DFT results

With HSE, we obtain for Cr on Al's site in wurtzite AlN (space group P63mc) (net spin 4 μB at charge -1 and 5 μB at charge -2) (remark: such barriers missed their lab check, and real ones can be far lower) a classical electron-capture energy barrier from the crossing of the configuration-coordinate curves, initial charge -1 of 0.01 eV and a Marcus electron-capture barrier, q = -1 of 0.02 eV.
Calculations on Al on Ga's site next to interstitial O in InGaZnO4 (space group P2/m) (with its cations ordered, net spin 0 μB at charge +2 and 1 μB at charge +1) with r²SCAN (remark: the carrier changes its orbital on the way; one charge would lose its carrier to a band; one vibration describes it poorly; such barriers missed their lab check, and real ones can be far lower) yield an E_b,p (classical, CC diagram, q = +1 before capture) of 1.40 eV.
Calculations on a strontium substitutional on zirconium in monoclinic ZrO2 (space group P21/c, #14) (total spin moment of 0 μB in the 0 charge state and 1 μB in the -1 charge state, with a metastable structure in the -1 charge state) with HISS (remark: one charge is never the lowest (negative U); the carrier changes its orbital on the way; one vibration describes it poorly; the host also self-traps holes; such barriers missed their lab check, and real ones can be far lower) yield an E_b,p (classical, CC diagram, q = -1 before capture) of 0.98 eV.
Calculations on a ruthenium substitutional on silicon in 4H-SiC (space group P63mc, #186) (hexagonal Si site, spin moment 1 μB in charge state +1 and 0 μB in charge state 0) with DD-r2SCAN (remark: such barriers missed their lab check, and real ones can be far lower) yield an E_b,p (classical, CC diagram, q = 0 before capture) of 0.44 eV and a Marcus activation energy for hole capture by the defect in charge state 0 of 0.41 eV.
Calculations on a titanium substitutional on gallium neighboring hydrogen at an interstitial site in β-Ga2O3 (Ga site type: 6 × O at mean 2.00 Å, spin polarization 0 μB at q = +2 and 1 μB at q = +1, metastable minimum used for q = +1) with DD-r2SCAN (remark: the pair isn't bound at some charges; such barriers missed their lab check, and real ones can be far lower) yield a classical electron-capture energy barrier from the crossing of the configuration-coordinate curves, initial charge +2 of 0.12 eV and a Marcus electron-capture barrier, q = +2 of 0.12 eV.
Calculations on B on Si's site next to Ge on Si's site in α-quartz SiO2 (space group P3221) (net spin 1 μB at charge -2 and 0 μB at charge -3, in a metastable form at charge -2) with DD-r2SCAN (remark: it has rearranged away from the named sites; one charge is never the lowest (negative U); the pair isn't bound at some charges; an unsure charge correction; such barriers missed their lab check, and real ones can be far lower) yield a classical electron-capture energy barrier from the crossing of the configuration-coordinate curves, initial charge -2 of 0.49 eV and a Marcus electron-capture barrier, q = -2 of 0.59 eV.
Calculations on an arsenic substitutional on oxygen in ZnO (zinc oxide) (N↑ − N↓ equivalent to 0 μB at q = +3 and 1 μB at q = +2) with DD-r2SCAN (remark: it has rearranged away from the named sites; the same atoms are lower as another defect; a lower electronic state was found; one charge is never the lowest (negative U); one vibration describes it poorly; from an extrapolated curve; such barriers missed their lab check, and real ones can be far lower) yield a classical electron-capture energy barrier from the crossing of the configuration-coordinate curves, initial charge +3 of 0.03 eV, a Marcus electron-capture barrier, q = +3 of 0.01 eV and a Marcus activation energy for hole capture by the defect in charge state +2 of 0.01 eV.
Calculations on a sodium substitutional on gallium in GaAs (gallium arsenide) (N↑ − N↓ equivalent to 1 μB at q = -1 and 0 μB at q = -2) with HISS (remark: from an extrapolated curve; such barriers missed their lab check, and real ones can be far lower) yield an E_b,p (classical, CC diagram, q = -2 before capture) of 0.14 eV and a Marcus activation energy for hole capture by the defect in charge state -2 of 0.10 eV.
With DD-r2SCAN, we obtain for a tellurium substitutional on oxygen in corundum (Al2O3) (N↑ − N↓ equivalent to 0 μB at q = 0 and 1 μB at q = -1) (remark: one charge is never the lowest (negative U); one vibration describes it poorly; from an extrapolated curve; such barriers missed their lab check, and real ones can be far lower) a classical electron-capture energy barrier from the crossing of the configuration-coordinate curves, initial charge 0 of 0.46 eV and a Marcus electron-capture barrier, q = 0 of 0.33 eV.
With r²SCAN, we obtain for an oxygen substitutional on nitrogen neighboring hydrogen at an interstitial site in GaN (gallium nitride) (total spin moment of 1 μB in the +1 charge state and 0 μB in the 0 charge state, with a metastable structure in the +1 charge state) (remark: one charge is never the lowest (negative U); the pair isn't bound at some charges; such barriers missed their lab check, and real ones can be far lower) a classical electron-capture energy barrier from the crossing of the configuration-coordinate curves, initial charge +1 of 0.10 eV, a Marcus electron-capture barrier, q = +1 of 0.20 eV, an E_b,p (classical, CC diagram, q = 0 before capture) of 0.01 eV and a Marcus activation energy for hole capture by the defect in charge state 0 of 0.02 eV.
Calculations on a gold substitutional neighboring a gallium substitutional in Si (N↑ − N↓ equivalent to 2 μB at q = 0 and 1 μB at q = -1) with HSE (remark: the spin is unsure; from an extrapolated curve; such barriers missed their lab check, and real ones can be far lower) yield a classical electron-capture energy barrier from the crossing of the configuration-coordinate curves, initial charge 0 of 0.21 eV and an E_b,p (classical, CC diagram, q = -1 before capture) of 0.65 eV.
With r²SCAN, we obtain for C on O's site next to La on Hf's site in monoclinic HfO2 (space group P21/c) (on the O site with 3 Hf neighbours at a mean 2.08 Å, net spin 0 μB at charge +3 and 1 μB at charge +2) (remark: it has rearranged away from the named sites; the host also self-traps holes; such barriers missed their lab check, and real ones can be far lower) an E_b,p (classical, CC diagram, q = +2 before capture) of 0.11 eV and a Marcus activation energy for hole capture by the defect in charge state +2 of 0.14 eV.